Calculated properties

In2AlAs3 (Imm2), (010) surface, 18.9 Å film by HSE06@PBE -> calculated electronic band gap 1.33 eV